DFT results

| Formula | Space group | System | Functional | Remark | Result |
|---|---|---|---|---|---|
| TiH<sub>2</sub> | Fm-3m | on the lattice of ZrH2 | PBEsol | - | density of states within about 0.2 eV of the Fermi level 0.734 states/eV per atom; mean Fermi velocity 1.642 10⁵ m/s; elastic constant C11 54.19 GPa; elastic constant C12 41.69 GPa; elastic constant C44 -9.53 GPa |
| Tl | P6<sub>3</sub>/mmc | - | r2SCAN | - | density of states within about 0.2 eV of the Fermi level 0.431 states/eV per atom; mean Fermi velocity 11.10 10⁵ m/s |
| ScRu | Pm-3m | on the lattice of TiRu | PBEsol | - | density of states within about 0.2 eV of the Fermi level 0.715 states/eV per atom; mean Fermi velocity 6.203 10⁵ m/s |
| MnNi2Co | P3m1 | - | PBEsol | doubtful | density of states within about 0.2 eV of the Fermi level 1.449 states/eV per atom |
| WSiC<sub>2</sub> | P3m1 | +1.5% shear strain between [1-100] and [0001] | PBE | - | density of states within about 0.2 eV of the Fermi level 0.334 states/eV per atom |
| NaCl-type LaSb | - | +1.5% biaxial strain in the (001) plane, other dimensions held | PBE | doubtful | density of states within about 0.2 eV of the Fermi level 0.128 states/eV per atom |
| HfRuSi | F-43m | on the lattice of HfCoSi | PBE | - | density of states within about 0.2 eV of the Fermi level 1.208 states/eV per atom; mean Fermi velocity 3.180 10⁵ m/s |
| TiV<sub>2</sub> | Fd-3m | - | rev-vdW-DF2 | - | density of states within about 0.2 eV of the Fermi level 2.687 states/eV per atom |
| TaW<sub>2</sub>MoN<sub>4</sub> | P-3m1 | - | optB88-vdW | - | density of states within about 0.2 eV of the Fermi level 0.430 states/eV per atom |
| ZrTiSi2 | Pmn21 | +1% biaxial strain in the (001) plane | RPBE | - | density of states within about 0.2 eV of the Fermi level 0.299 states/eV per atom |
| YMg | Pm-3m | on the lattice of YZn | PBEsol | - | density of states within about 0.2 eV of the Fermi level 0.966 states/eV per atom; mean Fermi velocity 3.211 10⁵ m/s; shear modulus (Hill average) 37.03 GPa; Young's modulus (Hill average) 96.48 GPa; elastic constant C11 102.2 GPa; elastic constant C12 71.13 GPa |
| ordered Ta<sub>0.5</sub>Nb<sub>0.5</sub>C | R-3m | -2.25% uniaxial strain along [1-100], other dimensions held | r2SCAN | - | density of states within about 0.2 eV of the Fermi level 0.313 states/eV per atom; mean Fermi velocity 7.998 10⁵ m/s |
| CoNiGe<sub>2</sub> | Pmc2<sub>1</sub> | +1% uniaxial strain along [010] | LDA | - | density of states within about 0.2 eV of the Fermi level 0.342 states/eV per atom; energy relative to the unstrained cell 0.640 meV/atom; uniaxial stress, positive in tension 1.544 GPa |
| C15 ScCo<sub>2</sub> | - | - | WC | - | density of states within about 0.2 eV of the Fermi level 1.320 states/eV per atom; spin polarisation near the Fermi level -24.49 %; largest spin moment on one atom 0.614 μB |
| Ti<sub>3</sub>CoPd<sub>2</sub>Ge<sub>3</sub> | Amm2 | +1% uniaxial strain along [001] | PBE | - | density of states within about 0.2 eV of the Fermi level 0.775 states/eV per atom; energy relative to the unstrained cell 0.573 meV/atom; uniaxial stress, positive in tension 1.367 GPa |
| TiHf<sub>2</sub>NbC<sub>4</sub> | C2/m | +1.6% biaxial strain in the (100) plane | PBEsol | - | density of states within about 0.2 eV of the Fermi level 0.244 states/eV per atom; energy relative to the unstrained cell 10.17 meV/atom; mean in-plane stress, positive in tension 8.753 GPa |
| AuBiH<sub>4</sub> | Cmmm | at 6 GPa | r²SCAN+D4 | - | density of states within about 0.2 eV of the Fermi level 0.197 states/eV per atom |
| Nb<sub>2</sub>Mo<sub>4</sub>IrPt | Pm | +0.8% uniaxial strain along [010] | r2SCAN | - | density of states within about 0.2 eV of the Fermi level 1.023 states/eV per atom; energy relative to the unstrained cell 1.252 meV/atom; uniaxial stress, positive in tension 3.236 GPa |
| W<sub>2</sub>Nb<sub>3</sub> | Fmmm | - | PBEsol | - | density of states within about 0.2 eV of the Fermi level 0.764 states/eV per atom |
| CoPb | Pm-3m | - | r2SCAN | - | density of states within about 0.2 eV of the Fermi level 0.515 states/eV per atom; mean Fermi velocity 6.030 10⁵ m/s; spin polarisation near the Fermi level -6.48 %; largest spin moment on one atom 1.337 μB |
| CoSi2 | P4/mmm | - | PBE | - | density of states within about 0.2 eV of the Fermi level 0.550 states/eV per atom; largest spin moment on one atom 0.179 μB |
| Li<sub>2</sub>AuSn | F-43m | - | LAK | - | density of states within about 0.2 eV of the Fermi level 0.248 states/eV per atom; mean Fermi velocity 10.86 10⁵ m/s |
| HfRhSi | P-62m | on the lattice of HfRhGe | PBEsol | - | density of states within about 0.2 eV of the Fermi level 0.660 states/eV per atom |
| In<sub>4</sub>P<sub>2</sub>NSb | Pmm2 | - | PBE | - | density of states within about 0.2 eV of the Fermi level 0.221 states/eV per atom |